Computed values

Task: estimate the PET-OMAD-S (machine-learned potential) result for 8H-SiC (space group P63mc) (+2% biaxial strain in the (0001) plane, other dimensions held).
Answer: energy relative to the unstrained cell 14.34 meV/atom and mean in-plane stress, positive in tension 10.64 GPa

Task: estimate the PET-OMat-S (machine-learned potential) result for MnZrO$_3$ (space group R$\bar{3}$, no. 148) (ε_[1$\bar{1}$00] = +1.6%, uniaxial).
Answer: energy relative to the unstrained cell 1.605 meV/atom and uniaxial stress, positive in tension 2.551 GPa

Task: estimate the SevenNet-l3i5 (machine-learned potential) result for thorium dioxide (ThO$_2$) (space group Fm$\bar{3}$m, no. 225) (-1% (001) biaxial strain).
Answer: energy relative to the unstrained cell 3.700 meV/atom and mean in-plane stress, positive in tension -4.051 GPa

Task: estimate the DFT-PBEsol result for MnVNP (space group Cc) (+0.8% biaxial strain in the (001) plane).
Answer: energy relative to the unstrained cell 0.898 meV/atom and mean in-plane stress, positive in tension 1.815 GPa

Task: estimate the MEAM (force field) result for NiCu3 (space group Pmmm) (-3.6% biaxial strain in the (001) plane, other dimensions held).
Answer: energy relative to the unstrained cell 37.77 meV/atom and mean in-plane stress, positive in tension -15.97 GPa

Task: estimate the rev-vdW-DF2 result for HfPtSe$_4$ (space group P2/m, no. 10) (-1.5% (100) biaxial strain).
Answer: energy relative to the unstrained cell 3.957 meV/atom and mean in-plane stress, positive in tension -1.795 GPa

Task: estimate the DFT-PBEsol result for NaY$_2$CuS$_4$ (space group Cmcm, no. 63) (ε_[001] = -0.75%, uniaxial).
Answer: energy relative to the unstrained cell 0.317 meV/atom and uniaxial stress, positive in tension -0.643 GPa

Q: What does PET-OMAD-S (machine-learned potential) give for silica (SiO$_2$) (space group C2, no. 5) (-1% (001) biaxial strain)?
A: The energy relative to the unstrained cell is 1.226 meV/atom and the mean in-plane stress, positive in tension is -1.115 GPa.

Task: estimate the PET-OMat-S (machine-learned potential) result for Ti3MoAl8 (space group Imm2) (-1% uniaxial strain along [100]).
Answer: energy relative to the unstrained cell 0.398 meV/atom and uniaxial stress, positive in tension -0.839 GPa

Task: estimate the DFT-PBEsol result for ordered W$_{0.5}$Mo$_{0.5}$ (space group Pmm2, no. 25) (ε_[010] = -2.4%, uniaxial) (remark: doubtful).
Answer: energy relative to the unstrained cell 9.467 meV/atom

Q: What does PET-OMat-S (machine-learned potential) give for YAl2Si2 (space group P-3m1) (+1.2% uniaxial strain along [1-100])?
A: The energy relative to the unstrained cell is 0.857 meV/atom and the uniaxial stress, positive in tension is 1.109 GPa.

Q: What does SevenNet-l3i5+D3(BJ) (machine-learned potential) give for 2H-WS2 (space group P63/mmc) (-1.5% uniaxial strain along [11-20])?
A: The energy relative to the unstrained cell is 2.072 meV/atom and the uniaxial stress, positive in tension is -2.547 GPa.

Task: estimate the DFT-r2SCAN result for In$_3$As$_2$Sb (space group P1, no. 1) (+2.25% equibiaxial strain in (010), other strain components zero).
Answer: energy relative to the unstrained cell 11.39 meV/atom and mean in-plane stress, positive in tension 2.537 GPa

Task: estimate the PBE+D3(BJ) result for β-gallium selenide (+0.8% (0001) biaxial strain).
Answer: energy relative to the unstrained cell 0.900 meV/atom and mean in-plane stress, positive in tension 0.848 GPa

Q: What does DFT-PBEsol give for Tl$_3$Br$_2$I (space group P$\bar{6}$m2, no. 187) (uniaxially strained by +1% along [0001], zero transverse strain)?
A: The energy relative to the unstrained cell is 0.129 meV/atom and the uniaxial stress, positive in tension is 0.362 GPa.

Task: estimate the DFT-r2SCAN result for layered hexagonal AlN (space group P63/mmc) (+0.75% biaxial strain in the (10-10) plane).
Answer: energy relative to the unstrained cell 1.149 meV/atom and mean in-plane stress, positive in tension 2.497 GPa

Task: estimate the DFT-PBE result for La$_2$WMoN$_6$ (space group Pmm2, no. 25) (uniaxially strained by +2.4% along [010], zero transverse strain).
Answer: energy relative to the unstrained cell 6.223 meV/atom and uniaxial stress, positive in tension 6.110 GPa

Q: What does PET-MAD-S 1.6 (machine-learned potential) give for a two-dimensional (2D) nanosheet of TaNbS$_2$Se$_2$ (biaxial strain ε$_∥$ = +1.6%)?
A: The energy relative to the unstrained cell is 4.129 meV/atom and the mean in-plane stress, positive in tension is 1.223 N/m.

Q: What does GFN1-xTB (tight binding) give for ordered W$_{0.5}$Mo$_{0.5}$Se$_2$ (space group P$\bar{3}$m1, no. 164) (ε_[11$\bar{2}$0] = -1.5%, uniaxial)?
A: The energy relative to the unstrained cell is 2.087 meV/atom and the uniaxial stress, positive in tension is -2.359 GPa.

Q: What does DFT-PBE give for Cu$_2$GaInSe$_4$ (space group I$\bar{4}$, no. 82) (-1.2% (001) biaxial strain) (remark: doubtful: it includes the strain energy of another functional's geometry)?
A: The energy relative to the unstrained cell is 7.025 meV/atom.

Q: What does PET-OMAD-S (machine-learned potential) give for TiMoCN (space group P3m1) (-1.2% biaxial strain in the (10-10) plane)?
A: The energy relative to the unstrained cell is 5.745 meV/atom and the mean in-plane stress, positive in tension is -7.819 GPa.

Q: What does DFT-PBEsol give for Ti$_2$TaNbSi$_2$Ge$_2$ (space group Pmm2, no. 25) (+2% (010) biaxial strain) (remark: doubtful: it includes the strain energy of another functional's geometry)?
A: The energy relative to the unstrained cell is 18.27 meV/atom.

Task: estimate the PET-OMat-S (machine-learned potential) result for potassium tantalate (KTaO$_3$) (space group Pm$\bar{3}$m, no. 221) (ε_[111] = -1.5%, uniaxial).
Answer: energy relative to the unstrained cell 2.271 meV/atom and uniaxial stress, positive in tension -3.737 GPa

Q: What does DFT-PBEsol give for Ba$_2$BiTaO$_6$ (space group R$\bar{3}$, no. 148) (+2% equibiaxial strain in (0001), other strain components zero)?
A: The energy relative to the unstrained cell is 11.44 meV/atom and the mean in-plane stress, positive in tension is 5.865 GPa.